{"compound": "bixbyite In2O3", "system": "Mg atom occupying an In lattice site complexed with a Mg atom occupying an In lattice site, charge -1, spin 1/2, on the In site with 6 O at a mean 2.18 Å and the In site with 6 O at a mean 2.19 Å, about C1 symmetry, nucleus: Mg with 6 O at 2.10 to 2.18 Å, part of the defect, 2.1 Å from the atom with the most spin", "method": "HSE", "remark": "this charge is never the stable one; the isotropic part lacks core polarization", "principal ²⁵Mg hyperfine value (smallest in size) [MHz]": 2.93, "principal ²⁵Mg hyperfine value (middle in size) [MHz]": 3.68, "principal ²⁵Mg hyperfine value (largest in size) [MHz]": 3.71}